First-principles data

Task: estimate the r2SCAN meta-GGA result for BaSr2Ag6 (P6/mmm).
Answer: mean atomic volume 28 Å³ per atom

Task: estimate the r2SCAN meta-GGA result for Cs2In2(Te4O10)(TeO3)2 (P-1).
Answer: shear modulus μ 18.4 GPa, elastic modulus (E) 46.5 GPa, Poisson ratio 0.27, mass density 5.26 g/cm^3, bulk modulus −V(∂P/∂V) 28.3 GPa and elastic anisotropy index Aᵁ 1.7